Simulation summary

[DFT-r2SCAN] TiZrN2 in R-3m: reflectance (λ = 450 nm) = 42 %, reflectance (λ = 550 nm) = 79 %, reflectance (λ = 633 nm) = 87 %, reflectance (λ = 650 nm) = 88 %
[r2SCAN+rVV10] C17H12BrClN2O in P-1: Br NQCC (absolute value) = 546 MHz, highest nuclear quadrupole resonance frequency of bromine = 273 MHz, principal component of the electric field gradient at the chlorine site = 34.8 ×10²¹ V/m², (Vxx − Vyy)/Vzz at the Cl site = 0.11, Cl NQCC (absolute value) = 68.7 MHz, highest nuclear quadrupole resonance frequency of chlorine = 34.4 MHz
[DFT-r2SCAN] Sc10Si3As3 in P-62m: average interband dielectric loss factor ε″ over the 800–2500 nm band = 23
[r2SCAN shifted to the HSE06 gap] AcRbF4 in P4/mmm: RI (long-wavelength limit) = 1.48, electronic contribution to the dielectric constant = 2.20, RI at 589 nm = 1.49, Δn (long-wavelength limit) = 0.008, birefringence Δn at 589 nm = 0.008, Abbe number = 98
[DFT-r2SCAN] CeLi3S3 in R-3: μ0M = 0.080 T
[DFT-r2SCAN] In2FeLa6 in I4/mmm: ε″ (interband, 3 eV) = 12, ε″ (interband, 5 eV) = 7.4
[r2SCAN+rVV10] BiY4Se2 in Cmcm: principal component of the electric field gradient at the bismuth site = -31.6 ×10²¹ V/m², (Vxx − Vyy)/Vzz at the Bi site = 0.91, Bi NQCC (absolute value) = 322 MHz, highest nuclear quadrupole resonance frequency of bismuth = 49.9 MHz, principal component of the electric field gradient at the selenium site = -3.25 ×10²¹ V/m², (Vxx − Vyy)/Vzz at the Se site = 0.64
[DFT-r2SCAN] Ca3P6O6N8 in P-3: B/G = 2.33, longitudinal wave speed cL = 6.82 km s⁻¹, transverse speed of sound = 3.56 km s⁻¹, average elastic wave velocity vm = 3.99 km s⁻¹, ΘD = 526 K, κph,min = 1.5 W/m-K
[r2SCAN+rVV10] MgErNaCl6 in P-31c: conduction-band effective mass parallel to the ab plane = 1.8 mₑ, c-axis electron effective mass = 18 mₑ
[r2SCAN+SOC] Ag2AsPS4 in P1: r2SCAN Eg w/ SOC = 2.06 eV
[DFT-r2SCAN] Rh12Sr2P7 in P-3: principal component of the electric field gradient at the strontium site = 0.82 ×10²¹ V/m², (Vxx − Vyy)/Vzz at the Sr site = 0.00, Sr NQCC (absolute value) = 6.04 MHz, highest nuclear quadrupole resonance frequency of strontium = 1.01 MHz
[DFT-r2SCAN] ZnPt6Ta in P4/mmm: smallest platinum–platinum separation d_min = 2.76 Å, nearest-neighbour Ta–Pt distance = 2.76 Å, nearest-neighbour Pt–Zn distance = 2.79 Å